Calculations on a neutral Sn vacancy (V(Sn)) in cubic SnPb₃Se₄ in Pm3̄m, No. 221 (relative to the pure elements, supercell of 32 atoms) with r2SCAN meta-GGA yield a formation energy of 1.27 eV. Calculations on neutral interstitial Cu (Cuᵢ) in alpha-GaGeTe (relative to the pure elements, supercell of 24 atoms) with r2SCAN+D3(BJ) yield a formation energy of 1.71 eV. With DFT (PBEsol), we obtain for neutral interstitial O (Oᵢ) in triclinic ordered Hf₀.₅Ti₀.₅Si₂ in P1̄, No. 2 (relative to the pure elements, supercell of 36 atoms) a formation energy of -1.05 eV. With PBE+D3(BJ), we obtain for a neutral S-on-Se antisite (site 3 of 3) in W4S5Se3 in P1 (24-atom cell, from the pure elements) a formation energy of -0.58 eV. With PET-OMat-S (machine-learned potential), we obtain for a neutral Y-on-Ta antisite defect (Y(Ta)) in M'-type YTaO₄ (relative to the pure elements, supercell of 24 atoms) a formation energy of 3.94 eV. With PET-OMat-S (machine-learned potential), we obtain for a neutral Ar interstitial in Zn4Se2TeS in I-42m (32-atom cell, from the pure elements) a formation energy of 3.91 eV. With DFT (PBE), we obtain for a neutral W vacancy (V(W)) in orthorhombic WFe₂B₃ in Amm2, No. 38 (relative to the pure elements, supercell of 36 atoms) a formation energy of 1.55 eV. With DFT (PBEsol), we obtain for a neutral Ge vacancy (V(Ge)) in orthorhombic ZrGeO₄ in Cmmm, No. 65 (relative to the pure elements, supercell of 24 atoms) a formation energy of 10.35 eV. With PBE+D4, we obtain for a neutral O vacancy (V(O)) (next to 3 Ga) in trigonal In₂GaAlO₄ in P3̄m1, No. 164 (relative to the pure elements, supercell of 32 atoms) (remark: doubtful: it includes the strain energy of another functional's geometry) a formation energy of 4.46 eV. With PET-OMat-S (machine-learned potential), we obtain for a neutral Ir-on-Mn antisite defect (Ir(Mn)) in hexagonal Mn₃Ir in P6₃/mmc, No. 194 (24-atom cell, Ir-rich growth conditions) a formation energy of -0.11 eV. Calculations on a neutral Cr vacancy (4-fold site) in Cr2F5 in C2/c (28-atom cell, Cr-rich) with DFT (PBEsol) yield a formation energy of 1.15 eV. With DFT (PBEsol), we obtain for a neutral C-on-Al antisite in T2-MgAl2C2 in P-3m1 (30-atom cell, from the pure elements) a formation energy of 4.10 eV.